According to r2SCAN, from the Fermi surface, AlCoSc [#38] has an average plasma frequency ωp of 1.69 eV.